Simulation summary

BiSbSe₃, isolated sheet; PBE; theoretical E_g (direct) 1.066 eV
CuAsBr₄ (C2/m, monoclinic), at 1 GPa; PBE+D3(BJ); lattice parameter along the a axis 12.15 Å; b-axis lattice constant 3.737 Å; cell parameter along the c axis 6.612 Å; density ρ 5.119 g/cm^3; mean nearest-neighbour (NN) spacing 2.629 Å; d_min(Br–first shell) 2.595 Å
Mg₅ZnSe₆ (Cmmm, orthorhombic); PBE; volume per atom 20.7 Å³/atom
Cu2AuSn (Fm-3m), on the lattice of Cu2NiSn; PBEsol; density of electronic states g(E) within roughly 0.2 eV on either side of the Fermi level 0.200 states/eV per atom; average Fermi velocity 12.88 10⁵ m/s
AuBSe₂ (P3m1, trigonal), -3% biaxial strain in the (0001) plane; PBE+D3(BJ); lattice parameter along the a axis 2.969 Å; cell parameter along the c axis 9.452 Å; density ρ 8.414 g/cm^3; mean nearest-neighbour (NN) spacing 2.228 Å; d_min(B–first shell) 1.977 Å; longest center-to-vertex distance in the B coordination polyhedron 1.991 Å
Au₅Ag₆Al₃ (P3m1, trigonal); SevenNet-0 (machine-learned potential); formation enthalpy -0.07 eV/atom
InNaO (P4/mmm, tetragonal); PET-OMAD-S (machine-learned potential); volume per atom 16.7 Å³/atom
Ta₂S₅ (Cmmm, orthorhombic); r²SCAN; density of electronic states g(E) within roughly 0.2 eV on either side of the Fermi level 0.431 states/eV per atom